rev-vdW-DF2 gives scission of surface-bound MoO2(C2H4)Cl into surface-bound MoO2Cl and C2H4 on Mo(110) (remark: this method missed its lab check) a forward activation barrier from the adsorbed reactant of 0.85 eV.

r2SCAN+rVV10//rev-vdW-DF2 predicts that the decomposition of surface-bound CH2CO to surface-bound CHCO and hydrogen adatom on Ru(10-15) (remark: the same calculation in rev-vdW-DF2 missed its lab check) has a forward activation barrier from the adsorbed reactant of 0.42 eV and a transition-state energy relative to the gas-phase reactant of -2.28 eV.